NaKPo (#129); PBEsol; extinction coefficient at 193 nm 1.563